First-principles data

At the HSE06 level, 15R-SiC (space group R3m) (at 20 GPa) shows a theoretical Eg^dir of 4.313 eV. As measured, SiC (3C, F-43m) at ambient pressure has a smallest direct gap of 6.0 eV (298 K).
At the r2SCAN level, HfZrB2 (space group Amm2) shows a calculated density of 9.135 g/cc, an average nearest-neighbor distance ⟨dNN⟩ of 2.217 Å, a mean separation ⟨d⟩ between hafnium and its 7 closest neighbors of 2.566 Å and a mean separation ⟨d⟩ between zirconium and its 7 closest neighbors of 2.577 Å.
According to optB86b-vdW, Na3Ag2F4Br (space group Cm) (remark: doubtful: it includes the strain energy of another functional's geometry) has a mixing energy relative to Ag5F4Br and Na5F4Br in the I4/m structure of 12.44 meV/atom.
At the HSE06 level, ScInN2 (space group I41/amd) (+0.75% biaxial strain in the (001) plane) shows a theoretical Eg of 2.52 eV.